compound, symmetry, case, method, remark, result, observed
ilmenite-type ZnSiO3, R-3, +3.6% uniaxial strain along [0001], SOGGA, doubtful, hole effective mass (harmonic mean over directions) 1.735 m_e, -
C16Cl8N2, "P-1, #2", -, TASK, doubtful, hole effective mass (harmonic mean over directions) 6.057 m_e, -
Mo3S5Se, "R3, #146", -, rMS-RPBEl, doubtful, hole effective mass (harmonic mean over directions) 0.605 m_e, -
AlInSi2Te6, "P312, #149", -, mBJ, doubtful, hole effective mass (harmonic mean over directions) 0.637 m_e, -
SnSiO4, "Cc, #9", -, SCAN, doubtful, hole effective mass (harmonic mean over directions) 3.648 m_e, -
Cd5Mg2Te7, "R3m, #160", -2.4% uniaxial strain along [0001], PBEsol, -, hole effective mass (harmonic mean over directions) 0.222 m_e; energy difference ΔE with respect to the unstrained lattice 2.926 meV/atom; σ_uniaxial (tensile > 0) -1.108 GPa, -
Na3AsS4, I-43m, -, PBEsol, -, hole effective mass (harmonic mean over directions) 0.944 m_e, -
Ca2AuO2Cl, R-3m, -, rSCAN, doubtful, hole effective mass (harmonic mean over directions) 7.450 m_e, -
C10H20MgO12, P-1, at 0.5 GPa, rVV10, doubtful, hole effective mass (harmonic mean over directions) 4.107 m_e, -
CsCu2P, "I41/amd, #141", at 0.5 GPa, WC, -, hole effective mass (harmonic mean over directions) 0.761 m_e, -
Sc4In3N7, "I4/mmm, #139", at 12 GPa, r2SCAN, -, hole effective mass (harmonic mean over directions) 0.492 m_e; median of the optical transition energies 5.874 eV, -
C10H6Ga2F4N4, "C2/m, #12", -, HISS, doubtful, hole effective mass (harmonic mean over directions) 2.469 m_e, -
P, "R-3m, #166", -, LDA, -, hole effective mass (harmonic mean over directions) 1.062 m_e, "P (black phosphorus, Cmce): hole mass = 0.166 m_e (single crystal, cyclotron mass, field perpendicular to bc plane, 10.4 meV, cyclotron resonance)"
CsZn2I5, C2, -, HSE06, doubtful, hole effective mass (harmonic mean over directions) 1.212 m_e, -
CH4N2Se, P-421m, -, r2SCAN+D3(BJ), doubtful, hole effective mass (harmonic mean over directions) 2.163 m_e, -
ScGe2BiTe5, "P3m1, #156", -2% biaxial strain in the (0001) plane, TASK, -, hole effective mass (harmonic mean over directions) 0.152 m_e, -
Sr2HfTiO6, "Fm-3m, #225", at 10 GPa, LAK, doubtful, hole effective mass (harmonic mean over directions) 1.181 m_e, -
C4H4BI3N2, "P-1, #2", -, LDA, doubtful, hole effective mass (harmonic mean over directions) 1.621 m_e, -
CTe2, "P42/mnm, #136", -, rev-vdW-DF2, -, hole effective mass (harmonic mean over directions) 0.480 m_e, -
Si4H11NO2Te, "Pmn21, #31", -, rVV10, doubtful, hole effective mass (harmonic mean over directions) 4.459 m_e, -
C13H10N4O5, C2, +1.5% biaxial strain in the (010) plane, rVV10, doubtful, hole effective mass (harmonic mean over directions) 3.996 m_e, -
MgGeP2, I-42d, +2% biaxial strain in the (001) plane, r2SCAN, -, hole effective mass (harmonic mean over directions) 0.296 m_e; median of the optical transition energies 4.640 eV; energy difference ΔE with respect to the unstrained lattice 4.378 meV/atom; mean in-plane stress (negative in compression) 1.588 GPa, -
BaSrPCl, "R3m, #160", -, TM, doubtful, hole effective mass (harmonic mean over directions) 0.920 m_e, -
Sr5N2Se2, C2/m, -, PBEsol, -, hole effective mass (harmonic mean over directions) 1.461 m_e, -
C18H12N4, P-1, -, r2SCAN+D3(BJ)-ATM, doubtful, hole effective mass (harmonic mean over directions) 0.810 m_e, -
Ca2Ti2SnO8, "C2/m, #12", +3% uniaxial strain along [001], r2SCAN, doubtful, hole effective mass (harmonic mean over directions) 2.679 m_e, -
InSe, -, "sheet, +1.6% uniaxial strain along a shortest lattice vector, other dimensions held", GLLB-SC, doubtful, hole effective mass (harmonic mean over directions) 3.779 m_e, -
C4H6N4O3S2, "P-1, #2", at 6 GPa, HSE06+D3(BJ), doubtful, hole effective mass (harmonic mean over directions) 4.469 m_e, -
LiBC4N4, "P-43m, #215", -, AM05, doubtful, hole effective mass (harmonic mean over directions) 3.368 m_e, -
C12H10Br2CdN2O4, "P-1, #2", on the lattice of C12H10Cl2CdN2O4, rVV10, doubtful, hole effective mass (harmonic mean over directions) 1.285 m_e, -
MgZnSe2, "R3m, #160", +1.6% biaxial strain in the (10-10) plane, PBEsol, -, hole effective mass (harmonic mean over directions) 0.328 m_e; energy difference ΔE with respect to the unstrained lattice 3.410 meV/atom; mean in-plane stress (negative in compression) 1.400 GPa, -
Mo2S2SeTe, -, "2D sheet, +2.4% biaxial strain in its plane", r2SCAN, -, hole effective mass (harmonic mean over directions) 2.208 m_e; energy difference ΔE with respect to the unstrained lattice 14.99 meV/atom; average in-plane stress (tensile positive) 3.166 N/m, -